rev-vdW-DF2//r2SCAN+rVV10 gives the etch step *GeF2 + *O + HF(g) + H2O(g) → *GeF2-F + *O-H + H2O(g) (HF splitting its H-F bond over GeF2 and O, with H2O as the proton's relay) on fluorinated rutile GeO2(110), with 5.6 terminal F and 5.6 bridging F per nm² (at a site with one Ge that starts bonded to O at 1.84, O at 1.84, O at 1.86, O at 1.86, F at 1.92 and F at 1.92 Å, 1.07 nm² cell) (remark: not checked against measurements; sensitive to the slab's thickness) a co-adsorption energy of both molecules before reaction (negative if bound) of -0.81 eV. ωB97M-V/C-PCM//B3LYP-D4 predicts that Zr–O bond cleavage in Zr(OH)3-OZr(OH)3 (a cluster model of ZrO2) by OH⁻ in aqueous solution (no additional explicit waters, 1 M etchant, hydrolysis path) (remark: this method missed its lab check; includes the metal's uptake of water; the metal may hold too few waters; with so few waters the separated reactants lie too high, so the etchant seems too reactive; forms with a further bridge, which can be much lower, were left out) has a Gibbs energy of the reactant complex relative to the separated reactants (25 °C) of -142.7 kJ/mol, a Gibbs energy of the transition state relative to the separated reactants (Zr-O breaks, 25 °C) of -51.5 kJ/mol and a Gibbs energy of the product complex relative to the separated reactants (25 °C) of -35.3 kJ/mol. LAK ΔSCF on r2SCAN geometries predicts that an In atom (with a share of the trapped electrons; neighbours O at 2.19, 2.22, 2.28 and 2.42 Å; nearest metal Ga at 2.94 Å; 1.74 Å from the defect) at an O vacancy (charge 0; the missing O was bonded to 3 In; nearest metals In at 1.7 Å, In at 2.0 Å, In at 2.2 Å, In at 3.2 Å and In at 3.3 Å) in amorphous In-Ga-O with In:Ga = 2:1 (remark: not checked against measurements; a learned potential made the glass) has a core-level In 3d binding-energy shift (relative to its element's mean in the defect-free film) of -0.08 eV. PBEsol (partly with r2SCAN force constants) + T-matrix and Boltzmann transport gives oxygen-site silicon in β-Ga2O3 (threefold-coordinated O site with two tetrahedral Ga neighbors, neutral charge state, Si relaxed off-center, defect concentration 1×10²⁰ cm⁻³) (remark: the same calculation in r2SCAN missed its lab check; the longest shear waves are probably too slow) a mean phonon-defect scattering rate from the force-constant change alone (1 THz) of 0.68 ns⁻¹. HISS + one-dimensional multiphonon theory with HSE06 coupling predicts that titanium-site vanadium in rutile O2Ti (P42/mnm, No. 136) (total magnetic moment 1 μB for q = 0 and 2 μB for q = -1) (remark: depends on the cell's size; such values missed their lab check badly, and real capture can be far faster) has a direct multiphonon capture cross-section at 300 K (electron capture at charge 0) of 1.5e-16 cm². r2SCAN+rVV10 gives the etch step (*Si)2SiBr2 + Br(g) → (*Si)SiBr3 + *Si• (Br• breaking the Si-Si back bond; once the site has reacted with 1 HBr) on Si(100)-(2×1) passivated with one H per dimer atom (two per dimer) (surface unit cell of 1.18 nm²) (remark: a structure isn't fully relaxed; its electronic state is in doubt) a Si-Br distance at the transition state (a bond that the reaction forms) of 2.32 Å, a Si-Si distance at the transition state (a bond that the reaction breaks) of 2.74 Å and a lower bound on the transition state's imaginary frequency of 28 cm-1. binary-encounter-Bethe (BEB) theory on G0W0 levels//ωB97X-D3(BJ) gives gaseous Ti(NH2)2(NMe2) (name: diamido(dimethylamido)titanium) (remark: not checked against measurements) an electron-impact ionization rate coefficient (Maxwellian electrons, kT = 2 eV) of 1e-15 m³/s, an electron-impact ionization rate coefficient (Maxwellian electrons, kT = 3 eV) of 6.1e-15 m³/s, an electron-impact ionization rate coefficient (Maxwellian electrons, kT = 5 eV) of 3.2e-14 m³/s and an electron-impact ionization rate coefficient (Maxwellian electrons, kT = 10 eV) of 1.4e-13 m³/s. B2GP-PLYP-D3(BJ)//ωB97X-D3(BJ) predicts that the gas-phase dissociation Hf(NMe2)3(SMe) → Hf(NMe2)2(SMe) + NMe2 (remark: not checked against measurements) has a bond dissociation energy at 0 K of 4.30 eV.